Simulation summary

## gaseous SbCl2(NCO), name: dichloro(isocyanato)antimony
G0W0@ωB97X-D3(BJ)//ωB97X-D3(BJ) results
remark: not checked against measurements
ionization energy of occupied level 14, counted from the highest, degenerate levels grouped: 25.8 eV
ionization energy of occupied level 15, counted from the highest, degenerate levels grouped: 29.1 eV
ionization energy of occupied level 16, counted from the highest, degenerate levels grouped: 34.3 eV

## gaseous Al(tBu)Cl2, name: (tert-butyl)dichloroaluminium
G0W0@ωB97X-D3(BJ)//ωB97X-D3(BJ) results
remark: not checked against measurements
ionization energy of occupied level 14, counted from the highest, degenerate levels grouped: 24.8 eV
ionization energy of occupied level 15, counted from the highest, degenerate levels grouped: 25.2 eV
ionization energy of occupied level 16, counted from the highest, degenerate levels grouped: 25.3 eV

## gaseous InF3(py), name: trifluoro(pyridine)indium
G0W0@ωB97X-D3(BJ)//ωB97X-D3(BJ) results
remark: not checked against measurements
ionization energy of occupied level 14, counted from the highest, degenerate levels grouped: 17.7 eV
ionization energy of occupied level 15, counted from the highest, degenerate levels grouped: 19.3 eV
ionization energy of occupied level 16, counted from the highest, degenerate levels grouped: 22.0 eV
ionization energy of occupied level 17, counted from the highest, degenerate levels grouped: 25.0 eV
ionization energy of occupied level 18, counted from the highest, degenerate levels grouped: 25.8 eV
ionization energy of occupied level 19, counted from the highest, degenerate levels grouped: 26.7 eV

## gaseous Ga(acac)3, name: tris(acetylacetonato)gallium
G0W0@ωB97X-D3(BJ)//ωB97X-D3(BJ) results
remark: not checked against measurements
ionization energy of occupied level 14, counted from the highest, degenerate levels grouped: 14.4 eV
ionization energy of occupied level 15, counted from the highest, degenerate levels grouped: 14.8 eV
ionization energy of occupied level 16, counted from the highest, degenerate levels grouped: 15.0 eV
ionization energy of occupied level 17, counted from the highest, degenerate levels grouped: 15.7 eV
ionization energy of occupied level 18, counted from the highest, degenerate levels grouped: 15.9 eV
ionization energy of occupied level 19, counted from the highest, degenerate levels grouped: 16.1 eV

## gaseous AlMe2(hmds), name: (bis(trimethylsilyl)amido)dimethylaluminium
G0W0@ωB97X-D3(BJ)//ωB97X-D3(BJ) results
remark: not checked against measurements
ionization energy of occupied level 14, counted from the highest, degenerate levels grouped: 21.8 eV
ionization energy of occupied level 15, counted from the highest, degenerate levels grouped: 22.1 eV
ionization energy of occupied level 16, counted from the highest, degenerate levels grouped: 22.5 eV
ionization energy of occupied level 17, counted from the highest, degenerate levels grouped: 22.9 eV
ionization energy of occupied level 18, counted from the highest, degenerate levels grouped: 24.7 eV